A sheet of SnGeS2 was studied in GGA-PBE, where its CBM depth below vacuum equals 3.13 eV.